Computed values

NbMoSi2C4 in P3m1, P3m1 order with 30% unlike pairs
functional: HSE06
remark: doubtful: it includes the strain energy of another functional's geometry
formation energy: 0.18 eV per atom